(010) orthorhombic B4PF9 surface (space group Pnma) by r²SCAN -> E_surf 0.05 J/m^2
(101) tetragonal Ag2HgSnTe4 surface (space group I-4) by the study of adsorption in HSE06 (starting from r2SCAN+rVV10's structures) (remark: on one of two sides that nearly tie) -> HSE06 adsorption energy of S 0.89 eV